When the reaction cyclo[CCHCHCH(O)CHCH]* → cyclo[CCCHCH(O)CHCH]* + H* on Mo(110) is calculated with harmonic transition-state theory on optB88-vdW//rev-vdW-DF2 (remark: the same calculation in rev-vdW-DF2 missed its lab check on barriers), the decadic logarithm of the forward rate coefficient in s⁻¹ at 200 °C is 9.5, the decadic logarithm of the forward rate coefficient in s⁻¹ at 300 °C is 10.1, the decadic logarithm of the forward rate coefficient in s⁻¹ at 400 °C is 10.6 and the log10 of the reverse rate constant in s⁻¹ at 300 °C, per site at unit coverages is 4.6. We ran harmonic transition-state theory on r²SCAN+rVV10//rev-vdW-DF2 on the reaction AlH(acac)* → AlH* + acac* on Al-terminated θ-CuAl2(001) (acac: acetylacetonate) (remark: the same calculation in rev-vdW-DF2 missed its lab check on barriers; the surface itself rearranges) and found that its decadic logarithm of the forward rate coefficient in s⁻¹ at 200 °C is 4.6, its decadic logarithm of the forward rate coefficient in s⁻¹ at 300 °C is 6.2, its decadic logarithm of the forward rate coefficient in s⁻¹ at 400 °C is 7.3 and its log10 of the reverse rate constant in s⁻¹ at 300 °C, per site at unit coverages is 8.1. When loss of a C atom from CNH2* to the Al/Ir-terminated IrAl(110) surface, leaving NH2* + C* is calculated with harmonic transition-state theory on rev-vdW-DF2 (remark: this method missed its lab check on barriers; the surface itself rearranges), the decadic logarithm of the forward rate coefficient in s⁻¹ at 200 °C is -4.1, the decadic logarithm of the forward rate coefficient in s⁻¹ at 300 °C is -1.1, the decadic logarithm of the forward rate coefficient in s⁻¹ at 400 °C is 1.1 and the log10 of the reverse rate constant in s⁻¹ at 300 °C, per site at unit coverages is 7.4. We ran harmonic transition-state theory on r²SCAN+rVV10//rev-vdW-DF2 on the reaction Al(CH3)* → Al* + CH3* on Al-terminated RuAl(100) (remark: the same calculation in rev-vdW-DF2 missed its lab check on barriers) and found that its decadic logarithm of the forward rate coefficient in s⁻¹ at 200 °C is 8.4, its decadic logarithm of the forward rate coefficient in s⁻¹ at 300 °C is 9.1, its decadic logarithm of the forward rate coefficient in s⁻¹ at 400 °C is 9.6 and its log10 of the reverse rate constant in s⁻¹ at 300 °C, per site at unit coverages is 8.4. We ran harmonic transition-state theory on RPBE//rev-vdW-DF2 on the reaction cyclo[C(CH2)CHCHCHCH]* → cyclo[C(CH)CHCHCHCH]* + H* on Ru(0001) and found that its decadic logarithm of the forward rate coefficient in s⁻¹ at 200 °C is 5.5, its decadic logarithm of the forward rate coefficient in s⁻¹ at 300 °C is 6.8, its decadic logarithm of the forward rate coefficient in s⁻¹ at 400 °C is 7.7, its log10 of the reverse rate constant in s⁻¹ at 300 °C, per site at unit coverages is 8.2 and its log10 of the reaction probability per gas-surface collision at 300 °C is 0.0. We ran harmonic transition-state theory on RPBE//rev-vdW-DF2 on Rh(CH2CHCH2)* + O* -> Rh(CH2CHCH)* + OH* on Rh (111) and found that its log₁₀(k_1/s⁻¹), forward step, per site with θ = 1 for each adsorbed reactant, T = 200 °C is -3.6, its log₁₀(k_1/s⁻¹), forward step, per site with θ = 1 for each adsorbed reactant, T = 300 °C is -0.8, its log₁₀(k_1/s⁻¹), forward step, per site with θ = 1 for each adsorbed reactant, T = 400 °C is 1.2 and its log10 of the reverse rate constant in s⁻¹ at 300 °C, per site at unit coverages is 4.8. When the reaction cyclo[CH(SiH3)CHCHCHCH]* → cyclo[CH(SiH2)CHCHCHCH]* + H* on Si-terminated CoSi2(111) is calculated with harmonic transition-state theory on rev-vdW-DF2 (remark: this method missed its lab check on barriers; DFT didn't follow the whole path), the decadic logarithm of the forward rate coefficient in s⁻¹ at 200 °C is 5.8, the decadic logarithm of the forward rate coefficient in s⁻¹ at 300 °C is 7.0, the decadic logarithm of the forward rate coefficient in s⁻¹ at 400 °C is 7.9, the log10 of the reverse rate constant in s⁻¹ at 300 °C, per site at unit coverages is 0.2 and the log10 of the reaction probability per gas-surface collision at 300 °C is -4.7. We ran harmonic transition-state theory on RPBE//rev-vdW-DF2 on the reaction Ir(Me-amd)(CO)* → Ir(CO)* + Me-amd* on Si-terminated IrSi(011) (axes b < a < c) (Me-amd: N,N'-dimethylacetamidinate) and found that its decadic logarithm of the forward rate coefficient in s⁻¹ at 200 °C is 5.4, its decadic logarithm of the forward rate coefficient in s⁻¹ at 300 °C is 6.5, its decadic logarithm of the forward rate coefficient in s⁻¹ at 400 °C is 7.4 and its log10 of the reverse rate constant in s⁻¹ at 300 °C, per site at unit coverages is 4.3. When decomposition of surface-bound SiCl3CH3 to SiCl2CH3* and Cl* on Ru/Si-terminated CsCl-type RuSi (110) is calculated with harmonic transition-state theory on optB88-vdW//rev-vdW-DF2 (remark: the same calculation in rev-vdW-DF2 missed its lab check on barriers; DFT didn't follow the whole path), the decadic logarithm of the forward rate coefficient in s⁻¹ at 200 °C is 4.4, the decadic logarithm of the forward rate coefficient in s⁻¹ at 300 °C is 5.7, the decadic logarithm of the forward rate coefficient in s⁻¹ at 400 °C is 6.6, the log10 of the reverse rate constant in s⁻¹ at 300 °C, per site at unit coverages is -0.7 and the log10 of the reaction probability per gas-surface collision at 300 °C is -6.2. When the reaction Si(CH3)(OH)* → CH3* + SiOH* on W(110) is calculated with harmonic transition-state theory on RPBE//rev-vdW-DF2, the decadic logarithm of the forward rate coefficient in s⁻¹ at 200 °C is 6.5, the decadic logarithm of the forward rate coefficient in s⁻¹ at 300 °C is 7.7, the decadic logarithm of the forward rate coefficient in s⁻¹ at 400 °C is 8.5 and the log10 of the reverse rate constant in s⁻¹ at 300 °C, per site at unit coverages is 2.9. We ran harmonic transition-state theory on r²SCAN+rVV10//rev-vdW-DF2 on the reaction CCHCH2CHCCCH2CO* → CH2CCCHCH2CHC* + CO* on Ir(111) (remark: the same calculation in rev-vdW-DF2 missed its lab check on barriers) and found that its decadic logarithm of the forward rate coefficient in s⁻¹ at 200 °C is 5.1, its decadic logarithm of the forward rate coefficient in s⁻¹ at 300 °C is 6.6, its decadic logarithm of the forward rate coefficient in s⁻¹ at 400 °C is 7.7 and its log10 of the reverse rate constant in s⁻¹ at 300 °C, per site at unit coverages is 0.1. When the elementary step HCHO* + * → HCO* + H* on Cu(111) is calculated with harmonic transition-state theory on RPBE//rev-vdW-DF2 (remark: the reactant is unbound in this method, so this means little), the decadic logarithm of the forward rate coefficient in s⁻¹ at 200 °C is 7.1, the decadic logarithm of the forward rate coefficient in s⁻¹ at 300 °C is 8.2 and the decadic logarithm of the forward rate coefficient in s⁻¹ at 400 °C is 9.0. When the reaction Co(tmeda)Cl2* + Al(N(CH3)2)2* → Co(tmeda)Cl* + Al(N(CH3)2)2Cl* on Al/Co-terminated CoAl(110) (tmeda: tetramethylethylenediamine) is calculated with harmonic transition-state theory on rev-vdW-DF2 (remark: this method missed its lab check on barriers; close to its periodic image, so may depend on the cell's size; only an estimate, as no saddle converged), the log₁₀(k_1/s⁻¹), forward step, per site with θ = 1 for each adsorbed reactant, T = 200 °C is 5.3, the log₁₀(k_1/s⁻¹), forward step, per site with θ = 1 for each adsorbed reactant, T = 300 °C is 6.4, the log₁₀(k_1/s⁻¹), forward step, per site with θ = 1 for each adsorbed reactant, T = 400 °C is 7.2 and the log10 of the reverse rate constant in s⁻¹ at 300 °C, per site at unit coverages is -0.9. When TaCl* + H* → Ta* + HCl* on the aluminum-terminated (110) surface of Al3Ta is calculated with harmonic transition-state theory on r²SCAN+rVV10//rev-vdW-DF2 (remark: the same calculation in rev-vdW-DF2 missed its lab check on barriers; a lower minimum lies just before the saddle), the log₁₀(k_1/s⁻¹), forward step, per site with θ = 1 for each adsorbed reactant, T = 200 °C is -11.9, the log₁₀(k_1/s⁻¹), forward step, per site with θ = 1 for each adsorbed reactant, T = 300 °C is -7.5 and the log₁₀(k_1/s⁻¹), forward step, per site with θ = 1 for each adsorbed reactant, T = 400 °C is -4.4. We ran harmonic transition-state theory on r²SCAN+rVV10//rev-vdW-DF2 on the reaction Ta(NH2)* → Ta(NH)* + H* on N-terminated ε-TaN(10-11) (remark: the same calculation in rev-vdW-DF2 missed its lab check on barriers) and found that its decadic logarithm of the forward rate coefficient in s⁻¹ at 200 °C is 4.1, its decadic logarithm of the forward rate coefficient in s⁻¹ at 300 °C is 5.8, its decadic logarithm of the forward rate coefficient in s⁻¹ at 400 °C is 6.9 and its log10 of the reverse rate constant in s⁻¹ at 300 °C, per site at unit coverages is -3.9. When SiHI* → SiI* + H* on Ni/Si-terminated NiSi(111) is calculated with harmonic transition-state theory on RPBE//rev-vdW-DF2 (remark: the saddle has no imaginary mode on a rigid slab), the decadic logarithm of the forward rate coefficient in s⁻¹ at 200 °C is 8.2, the decadic logarithm of the forward rate coefficient in s⁻¹ at 300 °C is 9.0, the decadic logarithm of the forward rate coefficient in s⁻¹ at 400 °C is 9.5 and the log10 of the reverse rate constant in s⁻¹ at 300 °C, per site at unit coverages is 1.6. We ran harmonic transition-state theory on optB88-vdW//rev-vdW-DF2 on the SiICH3* → SiCH3* + I* step on the Si-terminated PtSi(011) slab (axes b < a < c) (remark: the same calculation in rev-vdW-DF2 missed its lab check on barriers) and found that its decadic logarithm of the forward rate coefficient in s⁻¹ at 200 °C is 11.3, its decadic logarithm of the forward rate coefficient in s⁻¹ at 300 °C is 11.5, its decadic logarithm of the forward rate coefficient in s⁻¹ at 400 °C is 11.6 and its log10 of the reverse rate constant in s⁻¹ at 300 °C, per site at unit coverages is 7.7. We ran harmonic transition-state theory on r²SCAN+rVV10//rev-vdW-DF2 on the Al(CH3)ClI* → AlClI* + CH3* reaction on aluminum-terminated γ-TiAl(110) (remark: the same calculation in rev-vdW-DF2 missed its lab check on barriers; the slab's lower magnetic state isn't used) and found that its decadic logarithm of the forward rate coefficient in s⁻¹ at 200 °C is 8.9, its decadic logarithm of the forward rate coefficient in s⁻¹ at 300 °C is 9.5, its decadic logarithm of the forward rate coefficient in s⁻¹ at 400 °C is 9.9, its log10 of the reverse rate constant in s⁻¹ at 300 °C, per site at unit coverages is 11.3 and its log10 of the reaction probability per gas-surface collision at 300 °C is 0.0. We ran harmonic transition-state theory on RPBE//rev-vdW-DF2 on the reaction SiHBr3* → SiHBr2* + Br* on Si-terminated tetragonal MoSi2(112) (remark: the reactant is unbound in this method, so this means little) and found that its decadic logarithm of the forward rate coefficient in s⁻¹ at 200 °C is 6.9, its decadic logarithm of the forward rate coefficient in s⁻¹ at 300 °C is 7.9 and its decadic logarithm of the forward rate coefficient in s⁻¹ at 400 °C is 8.6. When SiCl3I* → SiCl2I* + Cl* on Si-terminated HfSi(210) (b < c < a) is calculated with harmonic transition-state theory on RPBE//rev-vdW-DF2 (remark: an adsorbate has partly split; it probably has a faster way to split; no saddle was found on the path), the decadic logarithm of the forward rate coefficient in s⁻¹ at 200 °C is 13.0, the decadic logarithm of the forward rate coefficient in s⁻¹ at 300 °C is 13.1 and the decadic logarithm of the forward rate coefficient in s⁻¹ at 400 °C is 13.1. When hydrogen transfer from CH3NC* to the Sc/Si-terminated ScSi(010) surface (c < a < b axis convention) to give CH2NC* and H* is calculated with harmonic transition-state theory on r²SCAN+rVV10//rev-vdW-DF2 (remark: the same calculation in rev-vdW-DF2 missed its lab check on barriers), the decadic logarithm of the forward rate coefficient in s⁻¹ at 200 °C is 2.7, the decadic logarithm of the forward rate coefficient in s⁻¹ at 300 °C is 4.5, the decadic logarithm of the forward rate coefficient in s⁻¹ at 400 °C is 5.7 and the log10 of the reverse rate constant in s⁻¹ at 300 °C, per site at unit coverages is 6.8. We ran harmonic transition-state theory on RPBE//rev-vdW-DF2 on the reaction TaH3Cp2* + H* → TaH3(Cp)* + CpH* on Si-terminated TaSi2(10-12) (remark: a lower path, on which other bonds change too, may exist; only an estimate, as no saddle converged; further bonds break past the saddle) and found that its log₁₀(k_1/s⁻¹), forward step, per site with θ = 1 for each adsorbed reactant, T = 200 °C is -7.7, its log₁₀(k_1/s⁻¹), forward step, per site with θ = 1 for each adsorbed reactant, T = 300 °C is -4.1 and its log₁₀(k_1/s⁻¹), forward step, per site with θ = 1 for each adsorbed reactant, T = 400 °C is -1.5. We ran harmonic transition-state theory on rev-vdW-DF2 on CHCHCHCHCH* formation from adsorbed cyclopentadienyl on Ni(111) (remark: this method missed its lab check on barriers) and found that its decadic logarithm of the forward rate coefficient in s⁻¹ at 200 °C is 3.7, its decadic logarithm of the forward rate coefficient in s⁻¹ at 300 °C is 5.2, its decadic logarithm of the forward rate coefficient in s⁻¹ at 400 °C is 6.3 and its decadic logarithm of the backward rate coefficient in s⁻¹ at 300 °C is 9.3.